Computed values

Zn2Ga2AlAs3S2 in R3m / DFT-HSE06 / calculated minimum vertical gap between the valence and conduction bands 1.60 eV / volumetric mass density 4.45 g/cc
Cu2Co3O5 in P3m1 / DFT-r2SCAN / energy lowering from the most stable collinear to a spiral spin structure 1.3 meV per magnetic atom / spin-spiral rotation angle per unit length 843 ° per nm / spin-spiral wavelength λ 4 Å / spin-spiral turn angle between the closest neighbors that turn, measured from collinear alignment 60 deg
BiSbCl8 in Pnma / DFT-HSE06 / calculated minimum vertical gap between the valence and conduction bands 2.60 eV
Sr2La4Al5OsO18 in P-3 / DFT-HSE06 / heat of formation -3.10 eV/atom
MgMn2NiAs2 in P-4m2 / DFT-r2SCAN / largest site-resolved magnetic moment 3.90 Bohr magnetons / saturation magnetic polarisation Js 0.00 T / abs((N_↑ − N_↓)/(N_↑ + N_↓)) at EF 38 % / ferromagnetic stabilization energy relative to the lowest competing magnetic order -296 meV per magnetic atom
V2Mn3Ge in P63/mmc / DFT-r2SCAN / volumetric mass density 6.78 g/cc / signed distance to the hull of all other phases (positive above) 202 meV atom⁻¹ / cohesive energy 3.90 eV/atom / electronic DOS g(EF) 0.53 per eV per atom
KFe2OF5 in P4/mmm / r2SCAN+U / largest site-resolved magnetic moment 3.91 Bohr magnetons / saturation magnetic polarisation Js 0.00 T / ferromagnetic stabilization energy relative to the lowest competing magnetic order -210 meV per magnetic atom
CH in P-3m1 / DFT-r2SCAN / bulk elastic modulus 70 GPa
NaCaAuHgAs2 in P2_1/m / DFT-r2SCAN / calculated bandgap energy 0.00 eV
Nb3Pd in Pm-3n, (310) surface / DFT-r2SCAN / surface energy γ 2.54 J m-2
Gd2SnO5 in P2_1/c / r2SCAN+rVV10 / volumetric mass density 7.89 g/cc / signed distance to the hull of all other phases (positive above) 44 meV atom⁻¹ / cohesive energy 6.40 eV/atom
SrNbWO6 in P4/nmm / DFT-r2SCAN / heat of formation -2.84 eV/atom